First-principles data

| Compound | Space group | Case | Method | Remark | a<sub>iso</sub>(⁶⁷Zn) [MHz] | ⁶⁷Zn anisotropic hyperfine constant b (A∥ = a + 2b) [MHz] |
|---|---|---|---|---|---|---|
| wurtzite ZnO | P63mc | Ag on Zn's site next to S on O's site, charge 0, spin 1/2, about C3v symmetry, nucleus: Zn with 4 O at 1.95 to 2.01 Å, 2.95 Å from the atom with the most spin, mean of 3 alike | HSE06 | the isotropic part lacks core polarization | -3.38 | 0.24 |